Calculated properties

With r2SCAN+rVV10, we obtain for CsAsO2 (No. 7) a net spin moment of 0.0 Bohr magnetons per atom.
With r²SCAN, we obtain for SmBi(AsO4)2 (No. 82) an ε(0) of 21.
With r²SCAN, we obtain for NaLi3O (R3m) an intrinsic resistivity at 300 K of 12 μΩ cm.
Calculations on GeSi2O6 (No. 14) with r2SCAN, quasi-harmonic to first order yield a mean linear thermal expansion coefficient at 300 K from r2SCAN of 10.1 ×10⁻⁶ K⁻¹, an average linear thermal expansion coefficient from 300 to 1000 K calculated with r2SCAN of 11.7 ×10⁻⁶ K⁻¹, a mode-averaged Grüneisen parameter at 300 K calculated with the r²SCAN functional of 0.40 and an isochoric temperature derivative of pressure at 300 K from r2SCAN of 0.80 MPa/K.